- Al2Ge2O7 (C2/m), at 9 GPa: mTASK mean electron effective mass 0.42 electron masses
- Ga3PAs2 (C2/m), C2/m order with 50% unlike pairs: HISS calculated band gap 0.00 eV
- BaCaAsH (P63mc), on the lattice of BaCaPH: DFT (PBEsol) calculated smallest direct gap 1.790 eV
- Sc3CuO (No. 63), pressurized to 3 GPa: SOGGA density of states within about 0.2 eV of the Fermi level 0.863 states/eV per atom
- Cr3Ru4Zn (No. 166): PET-OMat-S (machine-learned potential) (remark: without LO-TO splitting) highest zone-center phonon frequency 238 cm⁻¹
- Ni8Zn (No. 139): DFT (PBEsol) (remark: without LO-TO splitting) highest zone-center phonon frequency 274 cm⁻¹
- W2ReTe4Se2 (No. 156): HSE06 hybrid DFT density of states within about 0.2 eV of the Fermi level 0.130 states/eV per atom
- FePt6In (No. 123): BEEF-vdW density of states within about 0.2 eV of the Fermi level 0.830 states/eV per atom, spin polarisation near the Fermi level 1.64 %, largest spin moment on one atom 3.334 μB, orbital moment of the most magnetic element 0.050 μB
- CaO2 (Pna21): OFR2 (remark: doubtful) hole mass (harmonic mean over directions) 3.525 m_e
- InSiO3 (No. 162): G0W0+BSE refractive index at 589 nm with excitons 1.917
- Hg2BeTe3 (No. 164): PBEsol+D3(BJ) volume 23.2 Å³ per atom
- Au2GeSe3 (No. 157): PET-MAD-S 1.6 (machine-learned potential) energy relative to the Cc structure 160.2 meV/atom